First-principles data

Within r2SCAN+rVV10, C11H8Cl2N2OS (space group P-1) is found to have a K/G of 2.03, a longitudinal speed of sound of 3.43 km/s, a S-wave velocity VS of 1.87 km/s, an average elastic wave velocity vm of 2.08 km/s, a ΘD of 275 K and a minimum lattice thermal conductivity of 0.78 W m-1 K-1.

Cu2Mn3Sn(PO4)6 (space group P1) was studied in HSE, where its size of the largest magnetic moment inside any manganese atomic sphere equals 3.29 μ_B and its size of the largest magnetic moment inside any copper atomic sphere equals 0.81 μ_B.

Within r²SCAN, ordered Zr0.5Ti0.5O2 (space group I41/a) (remark: elastically unstable) is found to have a single-crystal elastic constant C11 of 393 GPa, a single-crystal elastic constant C12 of 174 GPa, a single-crystal elastic constant C13 of 115 GPa, a single-crystal elastic constant C33 of 305 GPa, a single-crystal elastic constant C44 of 32.1 GPa and a single-crystal elastic constant C66 of -52.5 GPa.

Within r²SCAN, La2CS (space group R-3m) is found to have an EFG Vzz (La) of 0.03 ×10²¹ V/m², an EFG Vzz (C) of 0.47 ×10²¹ V/m², an electric field gradient asymmetry η at the carbon nucleus of 0.00, an EFG Vzz (S) of 0.16 ×10²¹ V/m², an electric field gradient asymmetry η at the sulfur nucleus of 0.00 and an absolute value of eQV_zz/h at the sulfur nucleus of 0.276 MHz.